First-principles data

WC gives K3SH (Pm-3m) a m_e* of 0.48 m_0.